Computed values

Within DFT (r2SCAN), As substituting for Ge (8-fold site) in Y4Ni2SnGe4 (P-1) (1 in 12) is found to have a substitution energy of -0.5 eV. Within DFT-LDA, Cl substituting for S (site 7 of 10) in Ta3S5 (P1) (1 in 20) (remark: doubtful: it includes the strain energy of another functional's geometry) is found to have a substitution energy of 0.3 eV. Within MACE-MPA-0 (machine-learned potential), Ag at the Cu position in Hf3Cu2Al7 (C2/m, No. 12) (1 in 6) is found to have a substitution energy of 0.7 eV. Within hybrid DFT (HSE06), Hf at the Ti position (14-fold site) in Ti3Ru (P4/mmm, No. 123) (1 in 24) is found to have a substitution energy of 0.2 eV. Ge substituting for Al in NbCo3Ni3Al (Amm2) (1 in 4) was studied in DFT (r2SCAN), where its substitution energy equals 1.0 eV. Mg at the Zn position (8-fold site) in Au5AgZn4 (P4/mmm, No. 123) (1 in 16) was studied in PET-OMat-S (machine-learned potential), where its substitution energy equals -0.8 eV. Within DFT (PBEsol), Bi at the Sr position in Sr2MgTeO6 (C2/m, No. 12) (1 in 6) is found to have a substitution energy of 6.0 eV. Within hybrid DFT (HSE06), Bi at the Zn position (site 1 of 2) in ordered Cd0.25Hg0.375Zn0.375S (P-4, No. 81) (1 in 6) (remark: doubtful: it includes the strain energy of another functional's geometry) is found to have a substitution energy of 3.2 eV. Cl at the Se position (site 3 of 5) in ordered PbSn2S0.5Se2.5 (P1, No. 1) (1 in 10) was studied in AM05 (remark: doubtful: it includes the strain energy of another functional's geometry), where its substitution energy equals 0.0 eV. Within DFT (PBEsol), Rh at the Ir position in IrAlF6 (R-3, No. 148) (1 in 4) is found to have a substitution energy of -1.1 eV. Within DFT (PBEsol), Pb substituting for Mg in BaCa4Mg (P4/mmm) (1 in 4) is found to have a substitution energy of -1.3 eV. Li substituting for Nb in WC-type NbN (P-6m2) (1 in 18) was studied in DFT (PBEsol), where its substitution energy equals 2.2 eV.